Simulation summary

DFT-r2SCAN gives trigonal ZrLu2N3 (space group P-3m1, No. 164) a least plasma energy over polarisations of 3.31 eV, a ratio of the second-greatest to the greatest of the three principal plasma energies of 1, a share of sunlight that a flat surface absorbs of 48 %, a transmittance of daylight through a film 200 nm thick of 11 %, a plasmonic quality −ε1/ε2 at 555 nm of 0.00 and a reflectance at 555 nm of 8 %. DFT-r2SCAN gives tetragonal InY3N3(001) surface (space group P4/mmm, No. 123) a surface energy of 0.39 J/m². DFT-r2SCAN predicts that rhombohedral Sn4Fe6Tb (space group R-3m, No. 166) has a shear modulus of 43 GPa and a Young's modulus of 113 GPa. DFT-r2SCAN gives monoclinic MoTiC2 (space group P21/c, No. 14) a formation energy of -0.50 eV per atom. r2SCAN+rVV10 gives HgGa2Se2 (space group R-3m) a density of 6.28 g/cm³, an energy above competing phases of 49 meV/atom and a cohesive energy of 2.93 eV/atom. DFT-r2SCAN gives tetragonal AlLiSiS4 (space group I-4, No. 82) a density of 2.17 g/cm³, an energy above competing phases of 18 meV/atom and a cohesive energy of 4.24 eV/atom. DFT-HSE06 gives cubic Ga12ZnK4Sb4P6 (space group I-43m, No. 217) a computed least direct gap of 1.73 eV. isotropic Eliashberg theory in r2SCAN predicts that cubic Laves phase Be2Cu (spin-orbit: if heavy) has a superconducting temperature by isotropic Eliashberg theory in r2SCAN, with any correction for spin-orbit coupling of 0.0 K. r2SCAN+U gives Rb3NiO2(O2) (space group C2/m) (remark: the magnetic order is undecided) a largest atomic moment of 0.83 μB, a magnetisation of 0.07 T and a lead of parallel spins over the best other order of 0.0 meV per magnetic atom. r2SCAN+U predicts that triclinic SnMnGeO5 (space group P-1, No. 2) has a volume of 13.0 Å³ per atom. DFT-r2SCAN gives the (42-1) surface of Lu2UO6 (space group C2/c) an ionization energy of 6.27 eV. DFT-r2SCAN gives Cu2In9O2N6 (space group I-4m2) a computed band gap of 0.00 eV. HSEsol gives orthorhombic CdSe2 (space group Pbca, No. 61) a magnetic moment of 0.00 μB per atom. DFT-r2SCAN gives orthorhombic SnGaDy(001) surface (space group Cmcm, No. 63) a work function of 3.95 eV. r2SCAN+U gives triclinic copper molybdate (CuMoO4) (space group P-1, No. 2) a bulk modulus of 87 GPa. In experiments on CuMoO4 (γ, P-1), the bulk modulus is 68 GPa (powder, third-order Birch-Murnaghan fit, B0' = 3.1, high-pressure XRD). G₀W₀@PBEsol gives hexagonal Co3Mn (space group P63/mmc, No. 194) a lifetime of electrons at 2 eV by G0W0 from PBEsol of 2.5 fs, an inelastic mean free path of electrons at 2 eV by G0W0 from PBEsol of 0.7 nm, an inelastic mean free path of electrons at 5 eV by G0W0 from PBEsol of 1.0 nm, a lifetime of holes at 2 eV by G0W0 from PBEsol of 1.8 fs, an inelastic mean free path of holes at 2 eV by G0W0 from PBEsol of 0.3 nm and a ratio of majority to minority electrons' paths at 2 eV by G0W0 from PBEsol of 19.2. DFT-r2SCAN predicts that orthorhombic Nd3CaTe4 (space group Cmmm, No. 65) (remark: 4f moments left out) has a magnetic moment of 0.00 μB per atom. DFT-r2SCAN gives tetragonal AlSc4N4 (space group I4/m, No. 87) a density of 4.04 g/cm³, a cohesive energy of 6.05 eV/atom and a states at Fermi level of 0.219 per eV per atom. linear response in r2SCAN predicts that zeta′-SnAu5 has an electron-phonon coupling λ in r2SCAN of 0.58. DFT-r2SCAN gives cubic Sn4MgLi7Na4 (space group P-43m, No. 215) a least plasma energy over polarisations of 4.14 eV, a ratio of the second-greatest to the greatest of the three principal plasma energies of 1, a share of sunlight that a flat surface absorbs of 50 %, a transmittance of daylight through a film 10 nm thick of 73 %, a plasmonic quality −ε1/ε2 at 633 nm of 0.00 and a reflectance at 633 nm of 13 %. DFT-r2SCAN predicts that spinel cadmium thioaluminate has a density of 3.58 g/cm³ and a cohesive energy of 4.01 eV/atom. In experiments on it, the density is 3.65 g/cm³ (spinel, metastable high-pressure phase, X-ray density). DFT-r2SCAN predicts that monoclinic Tc7MoZr3Sc (space group Cm, No. 8) has a bulk modulus of 216 GPa. DFT-PBEsol predicts that tetragonal Ti10Co2N5I3 (space group P-4m2, No. 115) (wavelength: 555, thickness: 200) has a yellowness b* of 1, a chroma C* of 15, a share of sunlight that a flat surface absorbs of 49 %, a transmittance of daylight through a film 200 nm thick of 0.00 %, a width of the hyperbolic range of photon energy of 0.00 eV and a contrast of the reflectance between polarisations at 555 nm of 6 points. r2SCAN+rVV10 predicts that rhombohedral Cu3Ba2 (space group R-3m, No. 166) has a magnetic moment of 0.00 μB per atom.